Computed values

Task: estimate the PBE+U result for YMnTeO6 (space group C2/c).
Answer: E_form -2.42 eV atom⁻¹